Calculations on a Np2Pd2In(100) slab (P4/mbm, tetragonal) (film 3.8 angstroms in thickness) with PBEsol+SOC (remark: not the ground state) yield a surface energy of 1.52 J/m². Calculations on a Sc6RuP2(10-10) slab (P-62m, hexagonal) (film 6.2 angstroms in thickness) with r2SCAN+rVV10+SOC yield a surface energy of 1.20 J/m². With DFT-PBEsol, we obtain for the (100) surface of SrAg2GeSi (I4mm) (8.7 Å film) a surface energy of 1.05 J/m². Calculations on a Sr2RuH6(110) slab (Fm-3m, cubic) (film 8.0 angstroms in thickness) with DFT-r2SCAN yield a surface energy of 0.81 J/m².